Crystal & Space group & Case & Functional & WF [eV] \\
\hline
Ga2PBi & I-42d & (110) surface, 6.2 Å film & SCAN & 4.72 \\